Computed values

amorphous InGaZnO4, one N2 molecule, at one cell's bottleneck, in a ring of 4 In, 2 Zn and 6 O atoms, centred 1.84 Å from the nearest atom of the undisturbed glass, closest contact N to Zn 2.06 Å by r2SCAN on r2SCAN+rVV10 geometries (remark: not checked against measurements; a learned potential made the glass; bonds of the glass change; a lower path may be missing) -> gas permeation barrier, taken as the maximum insertion energy along the easiest path through the glass with respect to the free gas 4.15 eV, ETS − E_min for diffusion (TS: highest point of the easiest path through the glass, min: lowest-energy site) 2.76 eV
amorphous phase of MgSiO3, one Ne atom, at one cell's bottleneck, in a ring of 4 Mg, 1 Si and 5 O atoms, centred 2.02 Å from the nearest atom of the undisturbed glass, closest contact Ne to Mg 2.27 Å by r2SCAN on r2SCAN+rVV10 geometries (remark: not checked against measurements; a learned potential made the glass; bonds of the glass change; counted from a lower form of the glass) -> gas permeation barrier, taken as the maximum insertion energy along the easiest path through the glass with respect to the free gas 1.43 eV, ETS − E_min for diffusion (TS: highest point of the easiest path through the glass, min: lowest-energy site) 1.46 eV
amorphous phase of La2Si2O7, one H2 molecule, at one cell's bottleneck, in a ring of 3 La, 1 Si and 4 O atoms, centred 1.73 Å from the nearest atom of the undisturbed glass, closest contact H to O 1.99 Å by r2SCAN on r2SCAN+rVV10 geometries (remark: not checked against measurements; a learned potential made the glass; bonds of the glass change; a lower path may be missing) -> gas permeation barrier, taken as the maximum insertion energy along the easiest path through the glass with respect to the free gas 1.17 eV, ETS − E_min for diffusion (TS: highest point of the easiest path through the glass, min: lowest-energy site) 1.10 eV
amorphous phase of GeSe2, one H2 molecule, at one cell's bottleneck, in a ring of 10 Ge and 10 Se atoms, centred 2.5 Å from the nearest atom of the undisturbed glass, closest contact H to Se 2.54 Å by rev-vdW-DF2 on r2SCAN+rVV10 geometries (remark: not checked against measurements; a learned potential made the glass) -> gas permeation barrier, taken as the maximum insertion energy along the easiest path through the glass with respect to the free gas 0.14 eV, ETS − E_min for diffusion (TS: highest point of the easiest path through the glass, min: lowest-energy site) 0.27 eV